When a (010)-oriented AgTlSe surface (No. 62) (6.9 Å film) is calculated with LDA (remark: doubtful: it includes the strain energy of another functional's geometry), the specific surface energy is 0.36 J/m².

We ran MACE-MPA-0 (machine-learned potential) on a (110)-oriented KAlTi₂O₆ surface (No. 38) (6.4 Å film) and found that its specific surface energy is 0.99 J/m².

We ran PBE+D3(BJ) on a 2D slab of Hf₂ZrTiN₄Br₄ (No. 42) (2 layers) and found that its cleavage energy is 0.27 J/m².

We ran HSE06 on Fe substituting for Ni in SrNiO2 (Cmcm) (12.5% Fe) and found that its net magnetic moment of the simulation cell (spin only) is 4 Bohr magnetons and its largest atomic spin magnetic moment is 3.192 Bohr magnetons.

When a (100)-oriented CaCo₂P₂ surface (No. 139) (3.9 Å film) is calculated with PBE, the largest atomic spin magnetic moment is 0.000 Bohr magnetons.

When Hf₅CP₄ (No. 87) is calculated with r2SCAN, the D_calc is 10.14 g/cc, the nearest-neighbor distance averaged over all atoms is 2.429 Å, the a is 8.105 Å, the lattice constant c is 5.128 Å and the mean separation ⟨d⟩ between phosphorus and its 6 closest neighbors is 2.623 Å.

When a (001)-oriented rocksalt lanthanum antimonide surface (No. 225) (12.9 Å film) is calculated with PBE, the WF is 3.92 eV.

We ran rVV10 on NbWS4 (P-6m2) (remark: doubtful) and found that its D(E) averaged from about 0.4 eV below to about 0.4 eV above EF is 0.375 states/eV per atom.

We ran AM05 on Al2InGa3N6 (P31m) and found that its hole effective mass (harmonic mean over directions) is 0.489 m_e.

We ran PBEsol on a (010)-oriented ordered Si₀.₅Ge₀.₅O₂ surface (No. 65) (9.3 Å film) and found that its CBM depth below vacuum is 5.77 eV.

We ran PBE on the (11-20) surface of Mo2N (R-3m) (4.4 Å film) and found that its D(E) averaged from about 0.2 eV below to about 0.2 eV above EF is 0.806 states/eV per atom.

We ran HSE06@PBE on an As substitutional on S (AsS) in a sheet of InGaSSe (1 in 9) (remark: doubtful) and found that its ionization potential (IP) is 6.18 eV.

When NaLiBa₂H₆ (No. 139) is calculated with PBE, the cell volume per atom is 14.1 A^3/atom.

We ran rev-vdW-DF2 on a 2D slab of InAlSeTe (No. 156) (2 layers) (remark: doubtful) and found that its ionization potential (IP) is 4.78 eV.

When a Pb substitutional on Al (PbAl) (next to 1 Al and 3 Te) in a sheet of ordered AlTe₀.₅Se₀.₅ (1 in 18) is calculated with HSEsol, the calculated largest gap near EF is 1.207 eV, the calculated gap between the highest occupied and lowest unoccupied levels is 0.467 eV and the largest atomic spin magnetic moment is 0.118 Bohr magnetons.

When a Cu substitutional on Ni (CuNi) in MnNiP (No. 189) (16.7% Cu) is calculated with PBEsol, the a is 5.821 Å, the lattice constant c is 3.373 Å, the average nearest-neighbor distance at the 4-coordinate dopant site is 2.276 Å and the ΔV_atom/V_atom is 0.447 %.